First-principles data

Compound, Symmetry, Case, Functional, Result
In3Al2ScN6 (010) surface, "C2/m, #12", 4.7 Å film, DFT-PBEsol, mean distance to the closest neighbouring atom 2.078 Å; vertical distance between the film's topmost and bottommost nuclei 3.474 Å; shortest interatomic contact 1.955 Å
ZrHfSr2O6 (100) surface, "I4/m, #87", 8.6 Å film, DFT-PBEsol, mean distance to the closest neighbouring atom 2.107 Å; vertical distance between the film's topmost and bottommost nuclei 7.633 Å; shortest interatomic contact 1.921 Å
Bi3Na (0001) surface, "P6_3/mmc, #194", 11.2 Å film, DFT-PBEsol, mean distance to the closest neighbouring atom 3.337 Å; vertical distance between the film's topmost and bottommost nuclei 8.952 Å; shortest interatomic contact 3.304 Å
FeNi (100) surface, "P4/nmm, #129", 3.7 Å film, DFT-PBE, mean distance to the closest neighbouring atom 2.360 Å; vertical distance between the film's topmost and bottommost nuclei 2.342 Å; shortest interatomic contact 2.279 Å
Cr3Te4 (110) surface, "C2/m, #12", 7.5 Å film, DFT-PBEsol, mean distance to the closest neighbouring atom 2.632 Å; vertical distance between the film's topmost and bottommost nuclei 6.289 Å; shortest interatomic contact 2.593 Å
ScCoSn, Fmmm, "(110) surface, 4.6 Å film", DFT-PBEsol, mean distance to the closest neighbouring atom 2.416 Å; vertical distance between the film's topmost and bottommost nuclei 3.765 Å; shortest interatomic contact 2.271 Å
PtAg3 (111) surface, "Pm-3m, #221", 4.6 Å film, DFT-PBEsol, mean distance to the closest neighbouring atom 2.752 Å; vertical distance between the film's topmost and bottommost nuclei 2.423 Å; shortest interatomic contact 2.752 Å
Sc5AlN6, C2/m, "(100) surface, 13.2 Å film", DFT-PBEsol, mean distance to the closest neighbouring atom 2.143 Å; vertical distance between the film's topmost and bottommost nuclei 10.91 Å; shortest interatomic contact 2.087 Å
SrEuO2 (110) surface, "P4/mmm, #123", 10.3 Å film, DFT-PBE, mean distance to the closest neighbouring atom 2.466 Å; vertical distance between the film's topmost and bottommost nuclei 7.840 Å; shortest interatomic contact 2.361 Å
CuY, -, "slab cut parallel to the (110) plane, about 7 Å thick, with Zr for the outermost Y", DFT-PBE, mean distance to the closest neighbouring atom 2.828 Å; thickness between the outermost atoms 4.525 Å; nearest-neighbor distance between a substituted site and the rest of the film 2.801 Å
Ti2SO, Imm2, "(010) surface, 9.2 Å film", DFT-PBEsol, mean distance to the closest neighbouring atom 2.118 Å; vertical distance between the film's topmost and bottommost nuclei 7.488 Å; shortest interatomic contact 1.925 Å
Ge4H, -, "2D sheet, with Cl for the outermost H", DFT-PBEsol, mean distance to the closest neighbouring atom 2.334 Å; thickness between the outermost atoms 14.87 Å; nearest-neighbor distance between a substituted site and the rest of the film 2.156 Å